DFT results

gas-phase reaction InMe2(dmp) + H2O → InMe(OH)(dmp) + CH4, dmp: 3-dimethylaminopropyl
functional: PBE0-D3(BJ)
remark: not checked against measurements; the barrier from the reactants' complex may be much higher
ΔH^‡ at 298 K for one step, referenced to isolated reactants: 57.5 kJ mol⁻¹
entropy of activation at 298 K and 1 bar (elementary step, from separated reactants): -149 J/(mol K)